Calculated properties

* 4H-SiC in P63mc, Mg on Si's site next to interstitial C, 4H polytype, charge +1, spin 1/2, on the quasi-cubic site of Si, about Cs symmetry, nucleus: C with 4 Si at 1.88 to 1.89 Å, 4.14 Å from the atom with the most spin: r²SCAN on HSE06 geometries (remark: in a test radical the isotropic part was over 25% off the all-electron value) isotropic ¹³C hyperfine coupling constant 21.9 MHz, ¹³C anisotropic hyperfine parameter b (A∥ = a + 2b) 3.43 MHz
* cubic carbon in Fd-3m, O–Mg complex (OC–MgC), charge -1, spin 1/2, about Cs symmetry, nucleus: C with 4 C at 1.53 to 1.55 Å, 2.32 Å from the atom with the most spin, mean of 2 alike: PBEsol on HSE06 geometries isotropic ¹³C hyperfine coupling constant 38.3 MHz, ¹³C anisotropic hyperfine parameter b (A∥ = a + 2b) 4.63 MHz, spin density integrated over the atom's Voronoi cell 0.040 electrons